| crystal | space group | case | theory | result |
|---|---|---|---|---|
| RhPtGe | F4̄3m, cubic | neutral Pt vacancy, 24-atom cell | r2SCAN-L | density of states within about 0.4 eV of the Fermi level 0.406 states/eV per atom |
| Ru₂CoCuAl₂(101) surface | P4/mmm, tetragonal | 8.3 Å film | DFT-r2SCAN | surface energy 2.6 J/m² |
| In2Te3 | R-3c | (0001) surface, 13.3 Å film | DFT (LDA) | density of states within about 0.2 eV of the Fermi level 0.430 states/eV per atom |
| LaCu2Sb2 | Cmme | Pb substituting for Sb (5-fold site), 1 in 12 | DFT-PBEsol | density of states within about 0.4 eV of the Fermi level 0.288 states/eV per atom |